Computed values

r²SCAN-D4//ωB97X-D3(BJ) run on gas-phase reaction Hf(N(CH3)2)3Cp + cyclo[NHSiH2NHSiH2] → Hf(cyclo[NSiH2NHSiH2])(N(CH3)2)3 + CpH, second reactant: a molecular model of a silazane ring of two Si; surface modeled: silicon nitride (remark: not checked against measurements; a structure keeps a stray imaginary mode) finished: enthalpic barrier at 298 K from infinitely separated reactants along the singlet reaction path = 80.1 kJ mol⁻¹
CCSD(T)//ωB97M-V run on gas-phase reaction TaH5 + NH3 → TaH4(NH2) + H2 (remark: not checked against measurements; the reactants first form a complex; the barrier from the reactants' complex may be much higher) finished: single-step enthalpy of the transition state relative to separated reactants at 298 K = -36.6 kJ mol⁻¹
r²SCAN-D4//PBE0-D3(BJ) run on gas-phase reaction P(NMe2)3 + HF → PF(NMe2)2 + HNMe2 (remark: not checked against measurements; the barrier from the reactants' complex may be much higher) finished: single-step enthalpy of the transition state relative to separated reactants at 298 K = 43.4 kJ mol⁻¹
PW6B95-D3(BJ)//ωB97X-D3(BJ) run on vapor-phase ligand metathesis of MoF6 with Al(C2H5)3 giving Mo(C2H5)F5 and Al(C2H5)2F (remark: not checked against measurements) finished: enthalpic barrier at 298 K from infinitely separated reactants along the singlet reaction path = -16.5 kJ mol⁻¹
PBE0-D3(BJ) run on gas-phase reaction RhHF2 → RhF + HF (remark: not checked against measurements; the saddle lies below the separated products) finished: one-step activation enthalpy at 298 K = 77.2 kJ mol⁻¹, activation entropy ΔS‡ at T = 298 K and p = 1 bar for a single step = 3 J/(mol K)
r²SCAN-D4//PBE0-D3(BJ) run on gas-phase reaction Ti(C5Me5)(OMe)3 + H2 → Ti(C5Me5)H(OMe)2 + MeOH (remark: not checked against measurements; the saddle lies below the separated products) finished: single-step enthalpy of the transition state relative to separated reactants at 298 K = 121.3 kJ mol⁻¹
ωB97M(2)//PBE0-D3(BJ) run on the gas-phase reaction SiCl3(OtBu) → SiCl3(OH) + Me2C=CH2 (remark: not checked against measurements) finished: one-step activation enthalpy at 298 K = 195.1 kJ mol⁻¹
ωB97M(2)//PBE0-D3(BJ) run on gas-phase reaction NiHCl → Ni + HCl (remark: not checked against measurements; the saddle lies below the separated products; the program warned about an electronic state) finished: one-step activation enthalpy at 298 K = 148.7 kJ mol⁻¹